Computed values

With r²SCAN+rVV10, we obtain for the (11-20) surface of MgPbSe2 (space group R3m) (10.0 Å film) a surface energy of 0.5 J/m2.

Calculations on a substitutional tin impurity at the aluminum site (Sn_Al) in Y₃Ni₆Al₂ (space group Im-3m, #229) (1/8 substitution) with GAM yield a density of states within about 0.4 eV of the Fermi level of 0.704 states/eV per atom.

With mBEEF, we obtain for a nanosheet of AlGeTe₃ a calculated widest gap near the Fermi level of 1.636 eV and a calculated gap between filled and empty levels of 1.636 eV.

Calculations on neutral lutetium on the scandium site (Lu_Sc) in a sheet of LuScS₂Br₂ (36 atoms/cell) with HISS yield a calculated widest gap near the Fermi level of 3.986 eV and a calculated gap between filled and empty levels of 3.986 eV.

Calculations on GaAl₃As₃Sb (space group P3m1, #156) with MACE-MPA-0 (machine-learned potential) yield a formation energy of -0.4 eV/atom.

Calculations on Lu₂ScCuO₆ (space group P-1, #2) with r2SCAN yield a formation energy of -3.1 eV/atom.

Calculations on Pt₃Ag₅ (space group Cmmm, #65) with LDA yield a density of states within about 0.4 eV of the Fermi level of 0.560 states/eV per atom.

With vdW-DF-cx, we obtain for a substitutional zirconium impurity at the indium site (Zr_In) in D019 Ti₃In (space group P6₃/mmc, #194) (dopant: Zr, 16.7%) a density of states within about 0.4 eV of the Fermi level of 1.245 states/eV per atom.

With HSE06, we obtain for a substitutional indium impurity at the lead site (In_Pb) (site 1 of 2) in LiScPb₂O₆ (space group R3, #146) (dopant: In, 12.5%) a net spin moment of the cell of 1 μB and a largest spin moment on one atom of 0.156 μB.

Calculations on a neutral C vacancy in Ti3CN2 (space group P4/nmm) (48-atom cell) with r2SCAN yield a density of states within about 0.4 eV of the Fermi level of 0.355 states/eV per atom.

With HSE06, we obtain for Ir₂Co₃ (110) (space group I4/mmm, #139) (film thickness 5.6 Å) (remark: doubtful) a work function of 4.7 eV.

Calculations on a neutral vacant calcium site (Va_Ca) in CaCu₂Zn₂ (space group I4/mmm, #139) (25 atoms/cell) with HSE06 yield a density of states within about 0.4 eV of the Fermi level of 0.345 states/eV per atom.

Calculations on a (001) slab of ZrB₁₂ (zirconium dodecaboride) (space group Fm-3m, #225) (film thickness 3.7 Å) with sX-LDA yield a calculated band gap of 0.0 eV. Measurements on bulk ZrB12 (Fm-3m) find a band gap of 0 eV (a metal, no gap).

Calculations on the neutral lithium interstitial (Liᵢ) in Cd₃STe₂ (space group Imm2, #44) (30-site supercell, all Δμ = 0 relative to the elemental phases) with PET-OMat-S+D3(BJ) (machine-learned potential) yield a formation energy of -0.9 eV.

With r²SCAN+SOC, we obtain for Ca2Rh4InSb3 (space group C222) a density of states within about 0.4 eV of the Fermi level of 0.554 states/eV per atom.

Calculations on Al₁₀As₈BiP (space group P-4, #81) with PBEsol0 (remark: doubtful: it includes the strain energy of another functional's geometry) yield an energy of mixing from Al5As4Bi and Al5As4P in the I-4 structure of 7.781 meV/atom.

With r2SCAN, we obtain for Co substituting for Ni (site 2 of 4) in Ni9Si2Sb (space group P4/mmm) (5.56% Co) a density of states within about 0.4 eV of the Fermi level of 0.637 states/eV per atom.

With PBEsol+D3(BJ), we obtain for Ba₂CaMg₃ (space group P4/mmm, #123) a density of states within about 0.4 eV of the Fermi level of 0.929 states/eV per atom.

Calculations on TaRuCoGa (space group F-43m, #216) with PBEsol yield a magnetic moment of 0.2 μB/atom.

With r²SCAN+D3(BJ), we obtain for ZrTe₂ (zirconium ditelluride) (space group P6₃mc, #186) a lattice constant a of 3.984 Å, a lattice constant c of 13.74 Å, a density of 6.091 g/cm³, a mean distance to the nearest neighbour of 2.903 Å and a mean spacing of the layers of 6.871 Å. In experiments on ZrTe2 (P-3m1), the density is 6.38 g/cm³.

Calculations on SrPt₅Sb (space group P-1, #2) with WC yield a density of states within about 0.4 eV of the Fermi level of 0.647 states/eV per atom.

With HSE06, we obtain for a substitutional gallium impurity at the indium site (Ga_In) in Pd₃InSn₂ (space group C2/m, #12) (1/6 substitution) a density of states within about 0.4 eV of the Fermi level of 0.368 states/eV per atom.

With PBEsol, we obtain for LaAu₄AgGa₂ (11-20) (space group R-3m, #166) (film thickness 8.9 Å) a work function of 4.3 eV.

Calculations on a (0001) film of La2Pt6Zn (about 12 Å thick (on the ordered crystal's own axes), with Ni for the outermost Pt) with r2SCAN yield a work function of 4.3 eV.